HfIn2 [P4/mmm] | PBEsol | Debye temperature from elastic wave velocities: 199.7 K
SrSb3 [C2/m] | HSE06 | softest optical mode frequency at q = 0 (negative if unstable): 26.36 cm⁻¹
Y3AgAl3Si2 [P-62m] | r2SCAN | electron-phonon resistivity at 300 K: 52.8 μΩ cm
AgAu5Cd2 [I4/mmm], on the lattice of AgAu5In2 | HSE06 (remark: doubtful: it relaxed to a cell whose proportions differ from the given one's by over 8%) | calculated energy band gap: 0.00 eV
MgCdO2 [R-3m], (0001)-plane biaxial strain: +1% | PBEsol | strain energy: 1.702 meV per atom | average in-plane normal stress (+ tensile, − compressive): 2.597 GPa
AlAg2 [I4/mmm] | PET-OMAD-S (machine-learned potential) | softest optical mode frequency at q = 0 (negative if unstable): 126.3 cm⁻¹
Al2PSb [P-4m2], (110)-plane biaxial strain: -2% | r2SCAN | strain energy: 7.079 meV per atom | average in-plane normal stress (+ tensile, − compressive): -2.347 GPa
MgTa2Zr [P4mm] | r2SCAN | D_calc: 9.963 g cm⁻³ | mean nearest-neighbour (NN) spacing: 2.857 Å | lattice constant a: 2.857 Å | c-axis length: 9.752 Å | average Ta-site bond length (12 nearest neighbors): 3.016 Å
ZnFeP2O7 [P1] | PBEsol | polycrystalline shear modulus in the Voigt-Reuss-Hill approximation: 40.69 GPa | aggregate Young's modulus Y (VRH): 104.5 GPa | highest phonon frequency at q = 0 for the cell used in the calculation: 1094 cm⁻¹ | largest atomic spin magnetic moment: 3.353 μ_B | Poisson's ratio ν_H in the Hill approximation: 0.284 | polycrystalline longitudinal elastic wave velocity v_l: 5.829 km/s
3R-MoTe2, (0001)-plane biaxial strain: +3% | r²SCAN+rVV10 | lattice constant a: 3.657 Å | c-axis length: 20.90 Å | D_calc: 7.228 g cm⁻³ | mean nearest-neighbour (NN) spacing: 2.747 Å | minimum distance from Mo to its nearest neighbors: 2.746 Å | longest Mo bond length in the first coordination shell: 2.748 Å [expt.: unstrained MoTe2 (P63/mmc): density = 7780 kg/m³]
MgCd2ZnO4 [P3m1] | PET-MAD-S 1.6 (machine-learned potential) (remark: without LO-TO splitting) | ω_max(Γ): 604 cm⁻¹
NbMo [Cmm2] | PBEsol | polycrystalline longitudinal elastic wave velocity v_l: 5.915 km/s | S-wave velocity of the polycrystalline material: 2.895 km/s | Debye temperature from elastic wave velocities: 381.8 K [expt.: Nb0.5Mo0.5 (alloy, bcc, Im-3m): Debye temperature = 380 K (calorimetric)]
SbTe5 [P2/m], (001)-plane biaxial strain: +3% | HSE06 | softest optical mode frequency at q = 0 (negative if unstable): -79.64 cm⁻¹
CuCOBr [Pmn2_1] | HSE06+D3 | volume: 21.1 Å³ per atom
SrPd2SiAs [I4mm] | r2SCAN | volume: 19.0 Å³ per atom
Al5Si [Cmmm] | PET-MAD-S 1.6 (machine-learned potential) | formation enthalpy: 0.10 eV atom⁻¹
Hg4Te3Se [P-43m] | r2SCAN | calculated energy band gap: 0.00 eV
Bi2InSe4Cl [C2/m] | PBEsol | m_h* (harmonic average over directions): 0.388 m_e | polycrystalline shear modulus in the Voigt-Reuss-Hill approximation: 21.30 GPa | aggregate Young's modulus Y (VRH): 54.68 GPa | Poisson's ratio ν_H in the Hill approximation: 0.283 | polycrystalline longitudinal elastic wave velocity v_l: 3.128 km/s | S-wave velocity of the polycrystalline material: 1.720 km/s
K2NaPO4 [I-4] | LDA | electron band mass: 0.49 m_e
WCoPt [Imm2] | RPA@r²SCAN | formation enthalpy: -0.11 eV atom⁻¹
PoSe2 [C2/m] | r²SCAN+D3(BJ) | softest optical mode frequency at q = 0 (negative if unstable): 21.83 cm⁻¹
Zn2SeS [R3m] | PBEsol | N(E) within ~0.2 eV of E_F: 0.132 states/eV per atom
Zn2GeSiSb4 [I-42m] | HSE06 | formation enthalpy: -0.02 eV atom⁻¹
SrCa3Se8 [P2] | PBE0 | calculated energy band gap: 2.02 eV